We ran WC on Hf2Zr4TiNbO16 in Imm2 (remark: doubtful: it includes the strain energy of another functional's geometry) and found that its energy of mixing from HfZr2TiO8 and HfZr2NbO8 in the Cmm2 structure is -4.222 meV/atom.